Calculated properties

indium gallium zinc oxide (InGaZnO4), knocked-on oxygen atom, layered, Ga/Zn-ordered structure, axes b < a < c, bonded to 2 Ga and 2 Zn, 182-atom cell at 0 K, kicked along [0.08 1 0.03], 40° from pointing at a bonded neighbour, on a line that passes 0.6 Å from the O atom 3.2 Å ahead, one trajectory after a recoil of 17.2 eV; r2SCAN molecular dynamics (remark: may be off, as a trajectory didn't conserve energy well; may depend on the k-points and the cell's size); potential energy increase ΔU with respect to the ideal lattice after 3.12 fs: 1.39 eV; potential energy increase ΔU with respect to the ideal lattice after 3.91 fs: 2.16 eV; potential energy increase ΔU with respect to the ideal lattice after 5.5 fs: 4.04 eV; potential energy increase ΔU with respect to the ideal lattice after 8.91 fs: 5.63 eV; potential energy increase ΔU with respect to the ideal lattice after 12.76 fs: 5.06 eV; potential energy increase ΔU with respect to the ideal lattice after 18.79 fs: 8.33 eV
SiO2, knocked-on silicon atom, α-quartz structure, bonded to 4 O, 180-atom cell at 0 K, kicked about 3° off [0001], 42° from pointing at a bonded neighbour, on a line that passes 0.9 Å from the O atom 4.3 Å ahead, one trajectory after a recoil of 46.9 eV; r2SCAN molecular dynamics; potential energy increase ΔU with respect to the ideal lattice after 414.99 fs: 23.67 eV
AlF3, recoiling F atom, α-AlF3 structure, bonded to 2 Al, 176-atom cell at 0 K, kicked along [-0.81 -0.19 1 0.1], 79° from pointing at a bonded neighbour, on a line that passes 0.8 Å from the F atom 3.3 Å ahead, one trajectory after a recoil of 35.7 eV; HSE06 on r2SCAN geometries (remark: not checked against measurements); trajectory maximum of E_pot − E_pot(perfect crystal): 24.80 eV
Si2N2O, knocked-on silicon atom, sinoite structure, axes c < b < a, bonded to 3 N and 1 O, 200-atom cell at 0 K, kicked along [0.15 0.22 -1], 48° from pointing at a bonded neighbour, on a line that passes 0.8 Å from the N atom 3.1 Å ahead, one trajectory after a recoil of 61.6 eV; PBEsol on r2SCAN geometries (remark: not checked against measurements); trajectory maximum of E_pot − E_pot(perfect crystal): 45.24 eV
indium phosphide (InP) [F-43m], knocked-on phosphorus atom, bonded to 4 In, 144-atom cell at 0 K, kicked about 3° off [100], 52° from pointing at a bonded neighbour, on a line that passes 1.9 Å from the In atom 4.5 Å ahead, one trajectory after a recoil of 10.9 eV; PBEsol on r2SCAN geometries (remark: not checked against measurements); trajectory maximum of E_pot − E_pot(perfect crystal): 8.23 eV